| Compound | System | Theory | Remark | Result |
|---|---|---|---|---|
| cleavage by aqueous HCl of the Hf–N bond in a Hf(OH)3-NHHf(OH)3 cluster modeling the oxidized surface of hafnium nitride | 1 M pre-complexed etchant, +3 explicit H2O, new metal-ligand bond forms first | ωB97M-V/SMD//B3LYP-D4 | this method missed its lab check; the metal has fewer neighbors than in many solids, so may react far more easily than its film; the metal may hold too few waters; ωB97M-V's barriers on metals are below measured ones; forms with a further bridge, which can be much lower, were left out | Gibbs free energy barrier at 25 °C (largest rise from the reactants or any preceding minimum) 62.6 kJ/mol; per-bond log10 TST rate (rate in s⁻¹) for 1 M preassociated etchant at T = 25 °C 1.8 |
| cleavage of the Si–Si bond in the Si cluster model SiH2(OH)-SiH(SiH3)2 by HF in water | 3 extra explicit H2O, [etchant] = 1 M, associative pathway | DLPNO-CCSD(T)/CBS//B3LYP-D4 plus ωB97M-V/SMD solvation | this method missed its lab check | Gibbs free energy barrier at 25 °C (largest rise from the reactants or any preceding minimum) 75.0 kJ/mol; base-10 logarithm of the per-bond Eyring rate in s⁻¹ at 25 °C and an etchant concentration of 1 mol L⁻¹ -0.4 |
| HF-assisted B–F bond hydrolysis in aqueous [B(OH)3-F]⁻ | dissociative route in 1 M etchant with 3 extra explicit solvent waters | r²SCAN-D4/SMD//B3LYP-D4 | this method missed its lab check | Gibbs free energy barrier at 25 °C (largest rise from the reactants or any preceding minimum) 36.1 kJ/mol; base-10 logarithm of the per-bond Eyring rate in s⁻¹ at 25 °C and an etchant concentration of 1 mol L⁻¹ 6.5 |
| Si–O bond scission by water in the aqueous phase for silicon oxynitride modeled as the Si(NH2)3-OSiH3 cluster | associative pathway in pure water, 3 extra explicit H2O | ωB97M-V/SMD//B3LYP-D4 | this method missed its lab check; probably overstates the barrier, as another protonated group would leave first | ΔG‡ at 25 °C (maximum rise in G from the reactants or any prior on- or off-path minimum) 74.7 kJ/mol; log10 of the reaction rate per bond in 1/s from the Eyring equation for pure water at 25 °C -0.3 |
| Sc–N bond cleavage in Sc(OH)2(H2O)-NHSc(OH)2(H2O) (a cluster model of ScN) by HF2⁻ in aqueous solution | explicit solvation by 3 further H2O, 1 mol dm⁻³ etchant, mechanism in which the metal first coordinates the new ligand | ωB97M-V/SMD//B3LYP-D4 | this method missed its lab check; the metal has fewer neighbors than in many solids, so may react far more easily than its film; the metal may hold too few waters; ωB97M-V's barriers on metals are below measured ones; forms with a further bridge, which can be much lower, were left out | Gibbs free energy barrier at 25 °C (largest rise from the reactants or any preceding minimum) 51.8 kJ/mol; base-10 logarithm of the per-bond Eyring rate in s⁻¹ at 25 °C and an etchant concentration of 1 mol L⁻¹ 3.7 |
| NH3-assisted hydrolysis of the Si–O bond in the SiO2 cluster model Si(OSiH3)2F-OSiH3 in aqueous solution | extra explicit waters: 3, etchant: 1 M, mechanism: associative, path: alternative to the lowest found | ωB97M-V/C-PCM//B3LYP-D4 | this method missed its lab check | Gibbs free energy barrier at 25 °C (largest rise from the reactants or any preceding minimum) 60.9 kJ/mol |
| the aqueous cleavage of the Ga-Sb bond of GaCl2(H2O)-SbH2 (a cluster model of GaSb) by HBr | 3 further explicit waters, etchant at 1 mol/L, its parts already together, a path on which the metal first binds the new group | ωB97M-V/SMD//B3LYP-D4 | this method missed its lab check; the metal has fewer neighbors than in many solids, so may react far more easily than its film; the metal may hold too few waters; ωB97M-V's barriers on metals are below measured ones | Gibbs free energy barrier at 25 °C (largest rise from the reactants or any preceding minimum) 72.8 kJ/mol; per-bond log10 TST rate (rate in s⁻¹) for 1 M preassociated etchant at T = 25 °C 0.0 |
| Si-O acid hydrolysis of Si(NH2)2(OH)-OSiH3 (SiON cluster model) by H3O⁺(aq) | 3 extra explicit H2O, [etchant] = 1 M, associative pathway | r²SCAN-D4/SMD//B3LYP-D4 | this method missed its lab check; probably overstates the barrier, as another protonated group would leave first | Gibbs free energy barrier at 25 °C (largest rise from the reactants or any preceding minimum) 58.4 kJ/mol; base-10 logarithm of the per-bond Eyring rate in s⁻¹ at 25 °C and an etchant concentration of 1 mol L⁻¹ 2.6 |
| aqueous cleavage of the In-O bond of In(OH)2(H2O)-OZn(OH)(H2O)2 (a cluster model of an oxide of In, Ga, Zn or Sn, such as IGZO or ITO) by H3PO4 | 1 M etchant, 3 extra explicit solvent waters, competing path to the lowest found, bond from metal to incoming group forms first | r²SCAN-D4/SMD//B3LYP-D4 | this method missed its lab check; the vibrations don't confirm a saddle; the metal has fewer neighbors than in many solids, so may react far more easily than its film; the metal may hold too few waters; ωB97M-V's barriers on metals are below measured ones; forms with a further bridge, which can be much lower, were left out | Gibbs free energy barrier at 25 °C (largest rise from the reactants or any preceding minimum) 26.8 kJ/mol |
| the aqueous cleavage of the Si-O bond of SiF-O at a corner of the cage Si4O6, whose other corners bear H (a cluster model of SiO2) by HF2⁻ | 3 further explicit waters, etchant at 1 mol/L, associative path | ωB97M-V/SMD//B3LYP-D4 | this method missed its lab check | Gibbs free energy barrier at 25 °C (largest rise from the reactants or any preceding minimum) 33.2 kJ/mol; base-10 logarithm of the per-bond Eyring rate in s⁻¹ at 25 °C and an etchant concentration of 1 mol L⁻¹ 7.0; per-bond log_10(k_TST/L mol⁻¹ s⁻¹) at 25 °C in the dilute limit 7.0 |
| Si–O bond cleavage in SiF3-OSi(OH)3 (a cluster model of SiO2) by NH2O⁻ in aqueous solution | 3 extra explicit H2O, [etchant] = 1 M, associative pathway | LC-ωPBE-D3(BJ)/SMD//B3LYP-D4 | this method missed its lab check | ΔG‡ at 25 °C (maximum rise in G from the reactants or any prior on- or off-path minimum) 55.4 kJ/mol; base-10 logarithm of the per-bond Eyring rate in s⁻¹ at 25 °C and an etchant concentration of 1 mol L⁻¹ 3.1 |
| Si-N bond scission by aqueous HF in Si(NH2)F2-NHSiH3 (a model cluster for Si3N4) | 3 extra explicit H2O, [etchant] = 1 M, associative pathway | DLPNO-CCSD(T)/CBS//B3LYP-D4 plus ωB97M-V/SMD solvation | this method missed its lab check; ωB97M-V's Si-N barriers are far below those from measured etch rates | Gibbs free energy barrier at 25 °C (largest rise from the reactants or any preceding minimum) 47.7 kJ/mol; base-10 logarithm of the per-bond Eyring rate in s⁻¹ at 25 °C and an etchant concentration of 1 mol L⁻¹ 4.4 |
| aqueous cleavage of the Si-N bond of Si(OH)3-NHSiH3 (a cluster model of silicon nitride) by water (helped by acetic acid) | 3 extra explicit H2O, [etchant] = 1 M, associative pathway | LC-ωPBE-D3(BJ)/SMD//B3LYP-D4 | this method missed its lab check; ωB97M-V's Si-N barriers are far below those from measured etch rates | Gibbs free energy barrier at 25 °C (largest rise from the reactants or any preceding minimum) 48.2 kJ/mol; base-10 logarithm of the per-bond Eyring rate in s⁻¹ at 25 °C and an etchant concentration of 1 mol L⁻¹ 4.3 |
| aqueous cleavage of the Si-O bond of Si(CH=CH2)(OH)2-OSiH3 (a cluster model of a low-k film or a silane's monolayer) by water (helped by H3PO4) | 3 extra explicit H2O, [etchant] = 1 M, associative pathway | ωB97M-V/SMD//B3LYP-D4 | this method missed its lab check | Gibbs free energy barrier at 25 °C (largest rise from the reactants or any preceding minimum) 90.4 kJ/mol; base-10 logarithm of the per-bond Eyring rate in s⁻¹ at 25 °C and an etchant concentration of 1 mol L⁻¹ -3.0; per-bond log_10(k_TST/L mol⁻¹ s⁻¹) at 25 °C in the dilute limit -3.0 |
| OH⁻ attack on cluster-modeled low-k organosilicate (Si(OH)2F-CH3) in water with Si-C bond rupture | 3 extra explicit H2O, [etchant] = 1 M, associative pathway | PBE0-D3(BJ)/SMD//B3LYP-D4 | this method missed its lab check | Gibbs free energy barrier at 25 °C (largest rise from the reactants or any preceding minimum) 138.6 kJ/mol; base-10 logarithm of the per-bond Eyring rate in s⁻¹ at 25 °C and an etchant concentration of 1 mol L⁻¹ -11.5 |
| Si–O bond-breaking reaction of the SiO2 model cluster Si(OSiH3)3-OH with HO2⁻ (O–O bond retained) in water | 3 extra explicit H2O, [etchant] = 1 M, associative pathway | PBE0-D3(BJ)/SMD//B3LYP-D4 | this method missed its lab check | Gibbs free energy barrier at 25 °C (largest rise from the reactants or any preceding minimum) 79.5 kJ/mol; base-10 logarithm of the per-bond Eyring rate in s⁻¹ at 25 °C and an etchant concentration of 1 mol L⁻¹ -1.1 |
| cleavage of the Y–O bond by H2O2 (O–O bond retained) in water for the YF2(H2O)-OY(OH)2(H2O) cluster model of Y2O3 | 1 M etchant, 3 extra explicit solvent waters, competing path to the lowest found, bond from metal to incoming group forms first | PBE0-D3(BJ)/SMD//B3LYP-D4 | this method missed its lab check; the metal has fewer neighbors than in many solids, so may react far more easily than its film; the metal may hold too few waters; ωB97M-V's barriers on metals are below measured ones; forms with a further bridge, which can be much lower, were left out | Gibbs free energy barrier at 25 °C (largest rise from the reactants or any preceding minimum) 30.5 kJ/mol |
| aqueous cleavage of the Zn-O bond of Zn(OH)(H2O)2-OSn(OH)3 (a cluster model of an oxide of In, Ga, Zn or Sn, such as IGZO or ITO) by acid hydrolysis with H3O⁺ | hydrolysis reaction, 3 additional explicit waters, etchant concentration 1 mol/L | ωB97M-V/SMD//B3LYP-D4 | this method missed its lab check; a structure keeps a stray imaginary mode; the metal has fewer neighbors than in many solids, so may react far more easily than its film; the metal may hold too few waters; ωB97M-V's barriers on metals are below measured ones; forms with a further bridge, which can be much lower, were left out | Gibbs free energy barrier at 25 °C (largest rise from the reactants or any preceding minimum) 35.3 kJ/mol; base-10 logarithm of the per-bond Eyring rate in s⁻¹ at 25 °C and an etchant concentration of 1 mol L⁻¹ 6.6 |
| HO2⁻ oxidation of the silicon–hydrogen bond of SiHF2-H in aqueous medium | 1 M etchant, +3 explicit H2O, multi-step oxidation | LC-ωPBE-D3(BJ)/SMD//B3LYP-D4 | this method missed its lab check | Gibbs free energy barrier at 25 °C (largest rise from the reactants or any preceding minimum) 104.7 kJ/mol; base-10 logarithm of the per-bond Eyring rate in s⁻¹ at 25 °C and an etchant concentration of 1 mol L⁻¹ -5.5 |
| HF2⁻ attack in water that cleaves the Si–O bond of SiF3-OGe(OH)3 (a molecular model of SiGe oxide) | 3 extra explicit H2O, [etchant] = 1 M, associative pathway | ωB97M-V/SMD//B3LYP-D4 | this method missed its lab check | Gibbs free energy barrier at 25 °C (largest rise from the reactants or any preceding minimum) 23.9 kJ/mol; base-10 logarithm of the per-bond Eyring rate in s⁻¹ at 25 °C and an etchant concentration of 1 mol L⁻¹ 8.6 |
| Ge-Si bond-breaking step in wet etching of SiGe (modeled by the GeF3-SiH3 cluster) by liquid water | associative pathway in pure water, 3 extra explicit H2O | ωB97M-V/SMD//B3LYP-D4 | this method missed its lab check; ωB97M-V's barriers for Ge and SiGe are far above those from measured etch rates | Gibbs free energy barrier at 25 °C (largest rise from the reactants or any preceding minimum) 190.4 kJ/mol; log10 of the reaction rate per bond in 1/s from the Eyring equation for pure water at 25 °C -20.6 |
| the aqueous cleavage of the P-O bond of [P(O)(OH)2-OP(O)2(OH)]⁻ by water | 3 further explicit waters, in pure water, an alternative to the lowest path found, dissociative path | LC-ωPBE-D3(BJ)/SMD//B3LYP-D4 | this method missed its lab check; rough, as a constrained structure stands in for a saddle | Gibbs free energy barrier at 25 °C (largest rise from the reactants or any preceding minimum) 133.7 kJ/mol |
| the aqueous cleavage of the Si-N bond of Si(NH2)2(OH)-NH2 (a cluster model of silicon nitride) by F⁻ | 3 further explicit waters, etchant at 1 mol/L, associative path | r²SCAN-D4/SMD//B3LYP-D4 | this method missed its lab check; ωB97M-V's Si-N barriers are far below those from measured etch rates | Gibbs free energy barrier at 25 °C (largest rise from the reactants or any preceding minimum) 53.8 kJ/mol; base-10 logarithm of the per-bond Eyring rate in s⁻¹ at 25 °C and an etchant concentration of 1 mol L⁻¹ 3.4 |
| aqueous cleavage of the Si-Si bond of Si(SiH3)(CH3)(OH)-SiH3 (a cluster model of silicon with carbon) by HF | 3 extra explicit H2O, [etchant] = 1 M, associative pathway | r²SCAN-D4/SMD//B3LYP-D4 | this method missed its lab check | Gibbs free energy barrier at 25 °C (largest rise from the reactants or any preceding minimum) 87.3 kJ/mol; base-10 logarithm of the per-bond Eyring rate in s⁻¹ at 25 °C and an etchant concentration of 1 mol L⁻¹ -2.5 |